DFT results

| Crystal | System | Method | Remark | O 1s BE shift (initial state only) vs. mean O BE of the defect-free film [eV] | ΔE<sub>B</sub>(O 1s, initial state) with respect to the same site in the defect-free cell [eV] |
|---|---|---|---|---|---|
| non-crystalline In–Ga–Zn oxide with [In]:[Ga]:[Zn] = 5:1:6 | O atom (bonded to 2 In and 2 Zn; 3.77 Å from the defect) at interstitial H (charge -1; as a hydroxyl; nearest metals Zn at 2.3 Å, Zn at 2.4 Å, Zn at 2.5 Å, In at 2.9 Å and Zn at 2.9 Å) | DFT-r2SCAN | not checked against measurements; a learned potential made the glass; it may ionize in a larger cell; metals trap two of the electrons, and in HSE06 such forms are almost never as stable as charge +1; includes a lasting rearrangement of the glass; without the cell's charged background, about 0.2 eV higher per unit of positive charge; with the core hole its sign may differ | 0.26 | 0.18 |
| a-InZnO (In:Zn = 1:3) | O atom (bonded to 2 In and 2 Zn; 3.85 Å from the defect) at an O vacancy holding two H (charge 0; as two H on metals; the missing O was bonded to 3 In and 1 Zn; nearest metals In at 1.7 Å, Zn at 2.3 Å, In at 2.4 Å, In at 2.7 Å and In at 3.6 Å) | DFT-r2SCAN | not checked against measurements; a learned potential made the glass; with the core hole its sign may differ | -0.04 | -0.20 |
| non-crystalline In–Ga–Zn oxide with [In]:[Ga]:[Zn] = 1:1:2 | O atom (bonded to 3 In and 1 Zn; 3.98 Å from the defect) at interstitial H (charge +1; as a hydroxyl; nearest metals Zn at 2.4 Å, Zn at 2.6 Å, Zn at 2.8 Å, Ga at 2.9 Å and In at 3.0 Å) | DFT-r2SCAN | not checked against measurements; a learned potential made the glass; includes a lasting rearrangement of the glass; without the cell's charged background, about 0.2 eV higher per unit of positive charge; with the core hole its sign may differ | -0.15 | 0.19 |
| amorphous Ga2O3 | O atom (bonded to 3 Ga; 2.51 Å from the defect) at an O vacancy (charge 0; the missing O was bonded to 3 Ga; nearest metals Ga at 1.4 Å, Ga at 1.5 Å, Ga at 2.8 Å, Ga at 3.2 Å and Ga at 3.3 Å) | DFT-r2SCAN | not checked against measurements; a learned potential made the glass; with the core hole its sign may differ | 0.79 | 0.59 |
| a-GaZnO (Ga:Zn = 1:2) | O atom (bonded to 1 Ga and 3 Zn; 3.05 Å from the defect) at an O vacancy holding one H (charge -1; as H on metal; the missing O was bonded to 2 Ga and 1 Zn; nearest metals Zn at 1.8 Å, Ga at 1.9 Å, Ga at 2.1 Å, Zn at 2.7 Å and Ga at 3.4 Å) | DFT-r2SCAN | not checked against measurements; a learned potential made the glass; metals trap two of the electrons, and in HSE06 such forms are almost never as stable as charge +1; without the cell's charged background, about 0.2 eV higher per unit of positive charge; with the core hole its sign may differ | -0.57 | 0.12 |
| non-crystalline In–Ga–Zn oxide with [In]:[Ga]:[Zn] = 1:4:1 | O atom (bonded to 3 Ga; 2.70 Å from the defect) at interstitial H (charge -1; as a hydroxyl; nearest metals Ga at 2.5 Å, Ga at 2.5 Å, Ga at 2.7 Å, Ga at 2.9 Å and Zn at 2.9 Å) | DFT-r2SCAN | not checked against measurements; a learned potential made the glass; metals trap two of the electrons, and in HSE06 such forms are almost never as stable as charge +1; includes a lasting rearrangement of the glass; without the cell's charged background, about 0.2 eV higher per unit of positive charge; with the core hole its sign may differ | -0.62 | -0.26 |
| non-crystalline In–Ga–Zn oxide with [In]:[Ga]:[Zn] = 2:1:3 | O atom (of a hydroxyl; neighbours Ga at 1.89 Å (which has 5 O), Zn at 1.95 Å (4 O); H at 0.985 Å; 0.99 Å from the defect) at interstitial H (charge -1; as a hydroxyl; nearest metals Zn at 2.4 Å, Zn at 2.5 Å, Ga at 2.5 Å, In at 2.8 Å and Ga at 3.0 Å) | DFT-r2SCAN | not checked against measurements; a learned potential made the glass; metals trap two of the electrons, and in HSE06 such forms are almost never as stable as charge +1; includes a lasting rearrangement of the glass; without the cell's charged background, about 0.2 eV higher per unit of positive charge; with the core hole its sign may differ | 0.29 | 0.23 |
| amorphous In-Ga oxide (In:Ga = 1:2) | O atom (bonded to 2 In and 1 Ga; 2.74 Å from the defect) at an O vacancy (charge +2; the missing O was bonded to 3 In and 1 Ga; nearest metals In at 2.3 Å, In at 2.3 Å, Ga at 2.5 Å, In at 2.9 Å and Ga at 3.6 Å) | DFT-r2SCAN | not checked against measurements; a learned potential made the glass; includes a lasting rearrangement of the glass; without the cell's charged background, about 0.2 eV higher per unit of positive charge; with the core hole its sign may differ | 0.09 | 0.42 |
| a-InZnO (In:Zn = 1:2) | O atom (bonded to 2 In and 2 Zn; 3.46 Å from the defect) at interstitial H (charge -1; as a hydroxyl; nearest metals In at 2.4 Å, Zn at 2.5 Å, Zn at 2.5 Å, In at 2.6 Å and Zn at 3.4 Å) | DFT-r2SCAN | not checked against measurements; a learned potential made the glass; it may ionize in a larger cell; metals trap two of the electrons, and in HSE06 such forms are almost never as stable as charge +1; without the cell's charged background, about 0.2 eV higher per unit of positive charge; with the core hole its sign may differ | -0.23 | -0.24 |
| amorphous In-Ga-Zn oxide (In:Ga:Zn = 2:3:1) | O atom (bonded to 3 Ga; 1.97 Å from the defect) at an O vacancy holding two H (charge +2; as one H on metal and a hydroxyl; the missing O was bonded to 2 In and 2 Ga; nearest metals Ga at 1.9 Å, Ga at 2.4 Å, In at 2.5 Å, In at 3.0 Å and In at 3.4 Å) | DFT-r2SCAN | not checked against measurements; a learned potential made the glass; without the cell's charged background, about 0.2 eV higher per unit of positive charge; with the core hole its sign may differ | 0.89 | 0.23 |
| a-InGaO (In:Ga = 1:1) | O atom (bonded to 1 In and 2 Ga; 2.01 Å from the defect) at an O vacancy holding two H (charge 0; as two H on metals; the missing O was bonded to 3 Ga; nearest metals Ga at 1.6 Å, Ga at 2.1 Å, Ga at 2.4 Å, In at 3.3 Å and Ga at 3.4 Å) | DFT-r2SCAN | not checked against measurements; a learned potential made the glass; includes a lasting rearrangement of the glass; with the core hole its sign may differ | -0.05 | 0.28 |
| a-GaZnO (Ga:Zn = 1:5) | O atom (bonded to 1 Ga and 2 Zn; 3.59 Å from the defect) at interstitial H (charge -1; as H on metal; nearest metals Zn at 1.7 Å, Zn at 1.8 Å, Zn at 2.8 Å, Zn at 3.3 Å and Zn at 3.4 Å) | DFT-r2SCAN | not checked against measurements; a learned potential made the glass; usually not the lowest form at this charge; without the cell's charged background, about 0.2 eV higher per unit of positive charge; with the core hole its sign may differ | -0.22 | -0.12 |
| non-crystalline In–Ga–Zn oxide with [In]:[Ga]:[Zn] = 3:2:1 | O atom (bonded to 3 In; 2.94 Å from the defect) at an O vacancy (charge +2; the missing O was bonded to 4 In; nearest metals In at 2.4 Å, In at 2.4 Å, In at 2.6 Å, In at 2.7 Å and Ga at 3.3 Å) | DFT-r2SCAN | not checked against measurements; a learned potential made the glass; includes a lasting rearrangement of the glass; without the cell's charged background, about 0.2 eV higher per unit of positive charge; with the core hole its sign may differ | -0.29 | 0.04 |
| a-InZnO (In:Zn = 5:1) | O atom (of a hydroxyl; neighbours Zn at 2.02 Å (which has 4 O), In at 2.18 Å (6 O), In at 2.37 Å (6 O); H at 0.992 Å; 0.99 Å from the defect) at interstitial H (charge +1; as a hydroxyl; nearest metals Zn at 2.4 Å, In at 2.6 Å, In at 2.7 Å, In at 3.0 Å and In at 3.1 Å) | DFT-r2SCAN | not checked against measurements; a learned potential made the glass; without the cell's charged background, about 0.2 eV higher per unit of positive charge; with the core hole its sign may differ | 0.73 | 0.73 |
| a-InGaO (In:Ga = 2:1) | O atom (bonded to 3 Ga; 2.76 Å from the defect) at an O vacancy holding one H (charge +1; as H on metal; the missing O was bonded to 2 In and 2 Ga; nearest metals Ga at 1.8 Å, Ga at 2.6 Å, In at 2.7 Å, Ga at 3.5 Å and Ga at 3.5 Å) | DFT-r2SCAN | not checked against measurements; a learned potential made the glass; includes a lasting rearrangement of the glass; without the cell's charged background, about 0.2 eV higher per unit of positive charge; with the core hole its sign may differ | 0.37 | -0.05 |
| amorphous In-Ga-Zn oxide (In:Ga:Zn = 10:1:1) | O atom (bonded to 2 In and 1 Ga; to 3 In and 1 Ga without the defect; 2.56 Å from the defect) at an O vacancy (charge +2; the missing O was bonded to 3 In and 1 Ga; nearest metals Ga at 2.2 Å, In at 2.3 Å, In at 2.8 Å and Ga at 3.9 Å) | DFT-r2SCAN | not checked against measurements; a learned potential made the glass; includes a lasting rearrangement of the glass; without the cell's charged background, about 0.2 eV higher per unit of positive charge; with the core hole its sign may differ | 0.05 | -0.04 |
| amorphous In-Ga-Zn oxide (In:Ga:Zn = 1:3:6) | O atom (bonded to 1 Ga and 2 Zn; 1.56 Å from the defect) at interstitial H (charge -1; as a hydroxyl; nearest metals Zn at 2.3 Å, Zn at 2.4 Å, Ga at 2.6 Å, Zn at 2.6 Å and In at 3.0 Å) | DFT-r2SCAN | not checked against measurements; a learned potential made the glass; metals trap two of the electrons, and in HSE06 such forms are almost never as stable as charge +1; includes a lasting rearrangement of the glass; without the cell's charged background, about 0.2 eV higher per unit of positive charge; with the core hole its sign may differ | -0.56 | -0.60 |
| non-crystalline In–Ga–Zn oxide with [In]:[Ga]:[Zn] = 3:1:2 | O atom (bonded to 2 Ga and 2 Zn; 3.19 Å from the defect) at an O vacancy holding two H (charge 0; as two H on metals; the missing O was bonded to 2 In, 1 Ga and 1 Zn; nearest metals In at 2.0 Å, In at 2.2 Å, Ga at 2.3 Å, Zn at 2.8 Å and Ga at 3.3 Å) | DFT-r2SCAN | not checked against measurements; a learned potential made the glass; includes a lasting rearrangement of the glass; with the core hole its sign may differ | 0.42 | -0.02 |
| amorphous InGaZnO4 (cooled at 3 K/ps) | O atom (bonded to 1 Ga and 2 Zn; 3.71 Å from the defect) at interstitial H (charge +1; as a hydroxyl; nearest metals Ga at 2.5 Å, In at 2.7 Å, Ga at 2.9 Å, In at 3.1 Å and Zn at 3.1 Å) | DFT-r2SCAN | not checked against measurements; a learned potential made the glass; without the cell's charged background, about 0.2 eV higher per unit of positive charge; with the core hole its sign may differ | -0.39 | -0.11 |
| amorphous In-Ga oxide (In:Ga = 1:5) | O atom (bonded to 1 In and 2 Ga; 3.77 Å from the defect) at an O vacancy (charge 0; the missing O was bonded to 1 In and 2 Ga; nearest metals In at 1.4 Å, Ga at 1.5 Å, Ga at 2.5 Å, In at 3.4 Å and Ga at 3.6 Å) | DFT-r2SCAN | not checked against measurements; a learned potential made the glass; with the core hole its sign may differ | -0.06 | -0.28 |
| a-InGaO (In:Ga = 3:1) | O atom (of a hydroxyl; neighbours In at 2.25 Å (which has 5 O), In at 2.28 Å (6 O), In at 2.36 Å (7 O); H at 1.013 Å; 1.01 Å from the defect) at interstitial H (charge -1; as a hydroxyl; nearest metals In at 2.5 Å, In at 2.5 Å, In at 2.6 Å, In at 2.8 Å and In at 3.2 Å) | DFT-r2SCAN | not checked against measurements; a learned potential made the glass; metals trap two of the electrons, and in HSE06 such forms are almost never as stable as charge +1; includes a lasting rearrangement of the glass; without the cell's charged background, about 0.2 eV higher per unit of positive charge; with the core hole its sign may differ | 0.05 | 0.51 |
| amorphous In-Zn oxide (In:Zn = 2:1) | O atom (bonded to 2 In and 2 Zn; 3.10 Å from the defect) at an O vacancy holding one H (charge -1; as H on metal; the missing O was bonded to 3 In; nearest metals In at 1.8 Å, In at 2.0 Å, In at 3.0 Å, In at 3.5 Å and Zn at 3.5 Å) | DFT-r2SCAN | not checked against measurements; a learned potential made the glass; it may ionize in a larger cell; metals trap two of the electrons, and in HSE06 such forms are almost never as stable as charge +1; includes a lasting rearrangement of the glass; without the cell's charged background, about 0.2 eV higher per unit of positive charge; with the core hole its sign may differ | 0.26 | -0.03 |
| a-GaZnO (Ga:Zn = 1:1) | O atom (bonded to 1 Ga and 2 Zn; 3.14 Å from the defect) at an O vacancy with one H 4.0 Å away (charge -1; as H on metal; the missing O was bonded to 2 Ga and 2 Zn; the metals nearest to the vacant site are Ga at 1.3 Å, Zn at 1.8 Å, Zn at 2.1 Å, Zn at 3.2 Å and Zn at 3.4 Å) | DFT-r2SCAN | not checked against measurements; a learned potential made the glass; metals trap two of the electrons; without the cell's charged background, about 0.2 eV higher per unit of positive charge; with the core hole its sign may differ | -0.30 | 0.02 |
| non-crystalline In–Ga–Zn oxide with [In]:[Ga]:[Zn] = 4:1:1 | O atom (bonded to 2 In, 1 Ga and 1 Zn; 3.66 Å from the defect) at an O vacancy holding one H (charge -1; as H on metal; the missing O was bonded to 2 In, 1 Ga and 1 Zn; nearest metals Zn at 2.0 Å, In at 2.2 Å, In at 2.3 Å, Ga at 2.5 Å and Ga at 3.3 Å) | DFT-r2SCAN | not checked against measurements; a learned potential made the glass; it may ionize in a larger cell; metals trap two of the electrons, and in HSE06 such forms are almost never as stable as charge +1; without the cell's charged background, about 0.2 eV higher per unit of positive charge; with the core hole its sign may differ | 0.47 | -0.17 |